First-principles data

Crystal & System & Functional & Remark & Result \\
\hline
freestanding HfO$_2$ membrane with (011) faces and 8 cation layers, derived from the polar oIII polymorph (Pca2_1) & polar axis c, with 1 × (O²⁻ added on the positive face and O²⁻ taken off on the negative face) per 37 Å² cell & r2SCAN+rVV10 & not checked against measurements; it may have no barrier to the lower form; only metastable; the k-mesh can miss a band edge & ionisation energy (polarization's positive face) 6.93 eV; ionisation energy (polarization's negative face) 5.26 eV; electron affinity (polarization's positive face) 3.37 eV; electron affinity (polarization's negative face) 1.69 eV; computed band gap (counting any surface states) 3.57 eV \\
freestanding ZrO$_2$ membrane with (010) faces and 6 cation layers, derived from the polar oIII polymorph (Pca2_1) & polar axis along c, 2 H$_2$O adsorbed on each surface per 27 Å² cell & HSE06 on r2SCAN+rVV10 geometries & not checked against measurements; sensitive to the arrangement of H; the k-mesh can miss a band edge & ionisation energy (mean of both faces) 8.05 eV; electron affinity (mean of both faces) 2.42 eV; computed band gap (counting any surface states) 5.64 eV \\